Within vdW-DF2, LuPtSn (P6̄2m) is found to have a density of states N(E) averaged over approximately EF ± 0.2 eV of 0.335 states/eV per atom.
Y₃Cu₂In₃ (P6̄2m) was studied in DFT-LDA, where its density of states N(E) averaged over approximately EF ± 0.2 eV equals 0.614 states/eV per atom.
Within HISS, Ba₂PtAuAl₄ (Amm2) is found to have a density of states N(E) averaged over approximately EF ± 0.2 eV of 0.425 states/eV per atom.
Within hybrid DFT (HSE06), a (010) slab of Y₃Cu₄Zn₂ (C2/m) (8.5 Å film) is found to have a density of states N(E) averaged over approximately EF ± 0.2 eV of 0.526 states/eV per atom.
Rh₇Ni₂ (P3̄1m) was studied in DFT (PBEsol), where its density of states N(E) averaged over approximately EF ± 0.2 eV equals 1.664 states/eV per atom, its spin polarization near the Fermi level equals 1.13 % and its highest spin magnetic moment among all atomic sites equals 0.200 μB.
Within HISS, a (001) slab of La₂HfZrPt₂ (Ibam) (7.0 Å film) is found to have a density of states N(E) averaged over approximately EF ± 0.2 eV of 0.847 states/eV per atom.
A (100) slab of LaSc₂Rh₉ (C2/m) (4.2 Å film) was studied in WC, where its density of states N(E) averaged over approximately EF ± 0.2 eV equals 1.383 states/eV per atom.
A (110) slab of Zr₄Al (I4/m) (14.9 Å film) was studied in r²SCAN+SOC, where its density of states N(E) averaged over approximately EF ± 0.2 eV equals 1.274 states/eV per atom.
HfNi₂B₂ (I4/mmm) was studied in hybrid DFT (HSE06), where its density of states N(E) averaged over approximately EF ± 0.2 eV equals 0.355 states/eV per atom.
The (110) surface of FeNiCu2 (P4mm) (5.3 Å film) was studied in DFT (r2SCAN), where its density of states N(E) averaged over approximately EF ± 0.2 eV equals 0.646 states/eV per atom, its spin polarization near the Fermi level equals -46.65 % and its highest spin magnetic moment among all atomic sites equals 3.228 μB.
Within DFT (r2SCAN), the (100) surface of W6Mo (I4/mmm) (6.3 Å film) (remark: doubtful: the cells may differ in a second way, such as a distortion that only some of them made, so their differences needn't come from the stated change) is found to have a density of states N(E) averaged over approximately EF ± 0.2 eV of 1.086 states/eV per atom.
A (010) film of CrIrNi (about 8 Å thick (on the ordered crystal's own axes), with V for the outermost Cr) was studied in MS1, where its density of states N(E) averaged over approximately EF ± 0.2 eV equals 0.954 states/eV per atom.
A (110) slab of Y₄ScCu₅ (P4/mmm) (9.6 Å film) was studied in HSE12s, where its density of states N(E) averaged over approximately EF ± 0.2 eV equals 0.782 states/eV per atom.
Within DFT-LDA, a (001) slab of Ti₂Mo (I4/mmm) (18.9 Å film) is found to have a density of states N(E) averaged over approximately EF ± 0.2 eV of 1.650 states/eV per atom.
A thin (100)-oriented layer of YRh₂B₂C (about 8 Å thick) was studied in DFT (PBEsol), where its density of states N(E) averaged over approximately EF ± 0.2 eV equals 0.357 states/eV per atom.
Within hybrid DFT (HSE06), a (001) slab of Hf₅N₄ (I4/m) (9.1 Å film) is found to have a density of states N(E) averaged over approximately EF ± 0.2 eV of 0.339 states/eV per atom.
Within DFT (r2SCAN), the (11-20) surface of TaNb2WC4 (R3m) (6.3 Å film) is found to have a density of states N(E) averaged over approximately EF ± 0.2 eV of 0.443 states/eV per atom.
Within DFT (r2SCAN), a (110) slab of Y₅NiAu₄ (P4/mmm) (9.9 Å film) is found to have a density of states N(E) averaged over approximately EF ± 0.2 eV of 0.808 states/eV per atom.
Zr₂Nb₂C₃ (R3̄m) was studied in DFT (PBEsol), where its density of states N(E) averaged over approximately EF ± 0.2 eV equals 0.585 states/eV per atom, its Voigt–Reuss–Hill shear modulus equals 90.50 GPa, its aggregate Young's modulus Y (VRH) equals 236.5 GPa, its elastic stiffness c11 equals 391.1 GPa, its elastic stiffness c12 equals 97.69 GPa and its elastic stiffness c13 equals 134.1 GPa.
A (100) slab of Ti₂Si (I4/mcm) (6.1 Å film) was studied in HSE12s, where its density of states N(E) averaged over approximately EF ± 0.2 eV equals 0.559 states/eV per atom.
The (100) surface of Ti2Pt (I4/mmm) (11.0 Å film) was studied in r²SCAN+SOC, where its density of states N(E) averaged over approximately EF ± 0.2 eV equals 0.837 states/eV per atom.
Within DFT (r2SCAN), a (110) slab of Hf₃RuZn₂ (P4/mmm) (9.1 Å film) is found to have a density of states N(E) averaged over approximately EF ± 0.2 eV of 0.721 states/eV per atom.
A (101̄0) slab of Nb₃CN₂ (P6̄2m) (13.3 Å film) was studied in N12, where its density of states N(E) averaged over approximately EF ± 0.2 eV equals 0.575 states/eV per atom.
Within DFT (PBEsol), a (001) slab of Ti₃Ni₂Si₄ (C2/m) (13.6 Å film) is found to have a density of states N(E) averaged over approximately EF ± 0.2 eV of 0.605 states/eV per atom.
Within WC, the (001) surface of NbNi2 (I4/mmm) (11.7 Å film) (remark: doubtful: the average over energy may be far from the value at the Fermi level itself, and can even change the other way) is found to have a density of states N(E) averaged over approximately EF ± 0.2 eV of 0.800 states/eV per atom.
A (100) slab of Y₂HfP₃ (I4/mmm) (11.6 Å film) was studied in DFT (PBEsol), where its density of states N(E) averaged over approximately EF ± 0.2 eV equals 0.327 states/eV per atom.
A (112̄0) slab of MgGa (P6̄m2) (7.9 Å film) was studied in HSE12, where its density of states N(E) averaged over approximately EF ± 0.2 eV equals 0.302 states/eV per atom.
A thin (100)-oriented layer of CoCu₂Al₄ (about 12 Å thick (on the ordered crystal's own axes)) was studied in optB88-vdW, where its density of states N(E) averaged over approximately EF ± 0.2 eV equals 0.507 states/eV per atom.
Within vdW-DF2, the (110) surface of BaPdZnSb2 (P4/nmm) (4.8 Å film) (remark: doubtful) is found to have a density of states N(E) averaged over approximately EF ± 0.2 eV of 0.654 states/eV per atom.
Within DFT (PBEsol), Zr₃Ru₂NiGa₃ (P6̄2m) is found to have a density of states N(E) averaged over approximately EF ± 0.2 eV of 0.647 states/eV per atom, a Voigt–Reuss–Hill shear modulus of 71.29 GPa, an aggregate Young's modulus Y (VRH) of 187.0 GPa, an elastic stiffness c11 of 254.1 GPa, an elastic stiffness c12 of 113.0 GPa and an elastic stiffness c13 of 133.5 GPa.
ZrWMoN2 (Cc) was studied in r²SCAN+SOC, where its density of states N(E) averaged over approximately EF ± 0.2 eV equals 0.389 states/eV per atom.
Within HISS, a (100) slab of Ru₂CoAl₃ (P4/nmm) (10.4 Å film) is found to have a density of states N(E) averaged over approximately EF ± 0.2 eV of 0.331 states/eV per atom.